Computed values

Calculations on a freestanding sheet of TaS2 (2L, parallel orientation, S eclipsing S) with DFT-LDA yield a density of states within about 0.2 eV of the Fermi energy of 0.536 states/eV per atom.